Nb3Ga2C (P4132), (001) surface, 7.0 Å film by DFT-r2SCAN => γ_surf 2.6 J m⁻²
NaAuI3 (C2/m), (010) slab, 8.1 Å film by mBEEF (remark: doubtful: it includes the strain energy of another functional's geometry) => γ_surf 0.0 J m⁻²
Lu2Au2In (P4/mbm), (100) slab, 7.7 Å film by PET-OMat-S (machine-learned potential) => γ_surf 1.2 J m⁻²
CuTiGe (Pnma), (010) slab, 5.7 Å film by DFT-PBEsol => γ_surf 2.0 J m⁻²
NiCu2Zn3 (P4/mmm), (110) slab, 7.6 Å film by DFT-PBEsol => γ_surf 1.6 J m⁻²
MoNi2Al (P4/mmm), (110) surface, 7.6 Å film by MS-B86bl (remark: doubtful: it includes the strain energy of another functional's geometry) => γ_surf 2.2 J m⁻²
PdAl2 (Fm-3m), (110) slab, 10.4 Å film by DFT-HSE06 (remark: doubtful: it includes the strain energy of another functional's geometry) => γ_surf 1.4 J m⁻²
NbNi8 (I4/mmm), (100) slab, 11.2 Å film by MACE-MPA-0 (machine-learned potential) => γ_surf 2.4 J m⁻²
Zr3Ti2N5 (I4/mmm), (110) slab, 8.9 Å film by DFT-HSE06 (remark: doubtful: it includes the strain energy of another functional's geometry) => γ_surf 1.4 J m⁻²
PdNi2Sn4 (C2/m), (001) slab, 10.1 Å film by DFT-r2SCAN => γ_surf 1.0 J m⁻²
Co2PtNi2Al5 (P4/mmm), (101) slab, 5.5 Å film by DFT-r2SCAN (remark: doubtful) => γ_surf 2.2 J m⁻²
LiInSi2O6 pyroxene, (001) slab, 5.1 Å film by DFT-r2SCAN => γ_surf 1.4 J m⁻²